First-principles data

Within r2SCAN, an O atom (neighbours Ga at 1.84 Å (which has 4 O), Ga at 1.92 Å (4 O), Zn at 2.02 Å (4 O); 2.56 Å from the defect) at interstitial H (charge 0; as H on metal; nearest metals Zn at 1.7 Å, Ga at 2.5 Å, Ga at 2.8 Å, Ga at 2.9 Å and In at 2.9 Å) in amorphous In-Ga-Zn oxide (In:Ga:Zn = 1:2:1) (remark: a learned potential made the glass; this form is never the stable one in HSE06) is found to have an isotropic ¹⁷O hyperfine coupling of -25.3 MHz, a principal ¹⁷O hyperfine value (smallest in size) of -14.7 MHz, a principal ¹⁷O hyperfine value (middle in size) of -14.9 MHz and a principal ¹⁷O hyperfine value (largest in size) of -46.4 MHz.